Computed values

| formula | space group | case | method | remark | result |
|---|---|---|---|---|---|
| Pt2SnGeSe2 | P2_1, monoclinic | - | rMS-RPBEl | doubtful: it includes the strain energy of another functional's geometry | excess enthalpy over a mechanical mixture of Pca21 PtSnSe and Pca21 PtGeSe 22.09 meV/atom |
| Zr2Ti3V3N4 | Pm | S substituting for N (next to 2 Ti and 4 V), 1 in 8 | LDA | - | average DOS within approximately ±0.4 eV of the Fermi level 0.697 states/eV per atom |
| Cu2SnCl6 | R-3, rhombohedral | two-dimensional (2D) nanosheet, 2 layers | HSE06+D3 | - | calculated E_gap 2.4 eV |
| NiB2VO6 | R-3 | - | PBEsol | not the ground state | average DOS within approximately ±0.4 eV of the Fermi level 0.397 states/eV per atom; degree of spin polarisation around EF 66.95 %; largest single-site spin moment (m_max) 1.490 Bohr magnetons |